Compound & Space group & System & Functional & Remark & Result & experiment \\
\hline
ScVF$_6$ & Fm$\bar{3}$m & neutral scandium self-interstitial, 32-atom supercell, referenced to the pure elements & DFT (PBEsol) & - & formation enthalpy -0.80 eV & - \\
Zr$_2$Ge & - & (100)-oriented film, ~10 Å thick & r2SCAN meta-GGA & - & electronic density of states near the Fermi level (within about 0.2 eV) 1.027 states/eV per atom & - \\
Ru$_2$Co$_4$Cu & P3m1 & - & WC & - & electronic density of states near the Fermi level (within about 0.4 eV) 1.006 states/eV per atom; spin polarization near E$_F$ -33.40 %; maximum spin magnetic moment on a single atom 1.741 Bohr magnetons & - \\
thortveitite-type indium germanate & - & substitutional carbon on the oxygen site (site 2 of 3), 14.3% C doping & HSE06 hybrid DFT & - & computed width of the largest electronic gap close to E$_F$ 2.223 eV; computed energy gap between occupied and unoccupied states 2.223 eV & undoped In2Ge2O7 (C2/m): band gap = 4.43 eV \\
Y$_2$AlFeI$_2$ & Cm & - & HSE06+D3(BJ) & - & maximum spin magnetic moment on a single atom 2.813 Bohr magnetons & - \\
Sc$_2$RuZn$_4$ & P4/nmm & (100) face, 6.7 Å thin film & HISS & - & computed bandgap 0.00 eV & - \\
rhombohedral Ba2LaRuO6 & R-3 & Pt atom occupying a Ru lattice site, site fraction 1/4 & DFT-LDA & not the ground state; doubtful: it includes the strain energy of another functional's geometry & energy of substitution 1.19 eV & - \\
trigonal Fr2ThI6 & P-3m1 & (0001) facet, slab thickness = 13.7 Å & r2SCAN+D3(BJ)-ATM & - & E$_{vac}$ − E$_{CBM}$ 2.58 eV & - \\
TiTa$_2$Mo & Immm & (010) face, 4.6 Å thin film & DFT-LDA & - & computed bandgap 0.00 eV & - \\
Mn3B2 & P4/mbm & (101) surface, 6.4 Å film & HISS & - & electronic density of states near the Fermi level (within about 0.2 eV) 0.231 states/eV per atom; spin polarization near E$_F$ -2.43 %; maximum spin magnetic moment on a single atom 3.842 Bohr magnetons & - \\
CdHgS$_2$ & R$\bar{3}$m & - & r2SCAN meta-GGA & - & lattice parameter a 4.107 angstrom; lattice parameter c 21.79 angstrom; density 5.902 g/cm3; average nearest-neighbour interatomic distance 2.415 angstrom; shortest interatomic distance d$_{min}$ 2.316 angstrom & - \\
Ru2Co5Ni3 & P3m1 & Fe substituting for Co (next to 9 Co and 3 Ru), 20% Fe & DFT (PBEsol) & doubtful & net spin magnetization integrated over the cell 7.894 Bohr magnetons & - \\